Computed values

yttrium orthoaluminate (Pnma) | PBE0@PBE | computed minimum direct energy gap: 8.440 eV
3R-tungsten disulfide, ε_[0001] = +1%, uniaxial | HSE06@PBE | computed minimum direct energy gap: 2.468 eV [experimental value: unstrained WS2 (3R, R3m): smallest direct gap = 2.06 eV (77 K, A exciton transition energy, exciton binding not added)]